Computed values

| crystal | symmetry | system | theory | remark | result |
|---|---|---|---|---|---|
| Al(CH3)2F adsorbed on Pt(111) | - | - | rev-vdW-DF2 | a bond is so stretched that an adsorbate may be little more than its pieces | ΔZPVE on adsorption 0.07 eV; q_ads (Bader) 1.25 e; adsorption-induced work function change at a coverage of one adsorbate per 1.29 nm² -0.33 eV; highest harmonic wavenumber of the adsorbate 3020 cm⁻¹ |
| HfC | Fm-3m | palladium interstitial defect | optB86b-vdW on r²SCAN geometries | not checked against measurements; it pushes an atom of C off its site | heat of solution of Pd from bulk palladium 6.94 eV |